Computed values

Within rSCAN, AlGaP₂ (Pmm2) (remark: doubtful: it includes the strain energy of another functional's geometry) is found to have a ΔE relative to the P-4m2 ordered structure (22% unlike pairs) of 1.033 meV per atom.

Within vdW-DF-cx, YPb₃ (Pm-3m) (lattice fixed to that of CaPb₃) is found to have a lowest Γ-point phonon frequency excluding acoustic modes (imaginary reported as negative) of 59.33 cm⁻¹.

Within PBEsol, La₂AsN₂ (I4/mmm) (at a pressure of 2 GPa) (remark: doubtful) is found to have a N(E) within ~0.2 eV of E_F of 0.861 states/eV per atom.

Pb₂NbZrO₆ (Fm-3m) (+1.5% axial strain in the [110] direction) was studied in PBE, where its theoretical density equals 8.122 g/cc, its average nearest-neighbor distance equals 2.199 Å, its shortest Nb–neighbor distance in the first coordination shell equals 2.020 Å, its longest Nb bond length in the first coordination shell equals 2.031 Å and its mean lateral strain ε_lat equals -0.578 %.

A two-dimensional structure of WMoS₄ (uniaxial ΔL/L_0 = +3% along the in-plane direction orthogonal to a shortest lattice vector) was studied in PBEsol, where its a-axis length equals 3.125 Å, its b-axis lattice constant equals 5.609 Å, its average nearest-neighbor distance equals 2.396 Å, its thickness between the outermost atoms equals 3.100 Å, its shortest W–neighbor distance in the first coordination shell equals 2.397 Å and its longest W bond length in the first coordination shell equals 2.414 Å.

A sheet of HfTiS2Se2 (-0.8% biaxial strain in its plane) was studied in optB86b-vdW, where its ionization potential (IP) equals 5.65 eV.

MgCd₂SnO₄ (P3m1) was studied in SevenNet-0 (machine-learned potential) (remark: without LO-TO splitting), where its top zone-centre optical mode equals 503 cm⁻¹.

Within BLYP, W₂GeSi₃ (Amm2) (remark: doubtful) is found to have a N(E) within ~0.2 eV of E_F of 0.150 states/eV per atom.